orthorhombic TaNb3B4 (Pmm2)
functional: PBE
mass density: 9.12 g/cm3
formation energy with respect to competing phases: -2 meV/atom
cohesive energy: 7.57 eV per atom
Fermi-level density of states: 0.24 per eV per atom